DFT results

HSE06 on r2SCAN geometries gives an O atom (bonded to 1 In, 1 Ga and 1 Zn; 3.51 Å from the defect) at an O vacancy (charge +2; the missing O was bonded to 2 In and 1 Ga; nearest metals In at 2.3 Å, In at 2.5 Å, Ga at 3.0 Å, In at 3.2 Å and Ga at 3.4 Å) in amorphous InGaZnO4 (remark: such values missed their lab check; a learned potential made the glass) a C_Q (e²qQ/h) of ¹⁷O of 5.27 MHz. LAK on r2SCAN geometries gives an O atom (bonded to 3 In; 3.91 Å from the defect) at interstitial H (charge -1; as H on metal; nearest metals In at 1.9 Å, In at 2.0 Å, In at 2.2 Å, Zn at 2.9 Å and Ga at 3.2 Å) in amorphous mixed oxide of indium, gallium and zinc in the atomic proportions 2:2:1 (remark: such values missed their lab check; a learned potential made the glass; usually not the lowest form at this charge) a C_Q (e²qQ/h) of ¹⁷O of 3.94 MHz.